DFT results

Task: estimate the r2SCAN result for SnMgNa2S4 (space group I-42m, tetragonal).
Answer: bulk modulus 32 GPa